DFT results

## PaBeGe (P63/mmc)
r2SCAN results
volume: 17.9 Å³/atom

## Ba4Zr3TiO12 (Im-3m)
HSE06 results
volume: 14.2 Å³/atom

## Y(OH)F2·H2O (C2/m)
r2SCAN+rVV10 results
volume: 9.2 Å³/atom

## GdPa2Sb3 (P63/mmc)
PBE results
volume: 30.3 Å³/atom

## NaTl2CrO4 (Imm2)
r2SCAN+U results
volume: 19.5 Å³/atom

## Mg3NiS4 (R-3m)
r2SCAN results
volume: 16.8 Å³/atom

## LiNiWCl6 (P2221)
r2SCAN+U+rVV10 results
volume: 21.7 Å³/atom

## Ra2VNF6 (Cmmm)
r2SCAN+U results
volume: 25.8 Å³/atom

## LuYI3Cl3 (C2)
r2SCAN+rVV10 results
volume: 47.8 Å³/atom

## Cs4IO(IO3)3 (P1)
r2SCAN+rVV10 results
volume: 21.8 Å³/atom

## NaFe2O4 (P-1)
r2SCAN+U results
volume: 11.9 Å³/atom

## TlCr2F6 (C2)
r2SCAN+U results
volume: 17.3 Å³/atom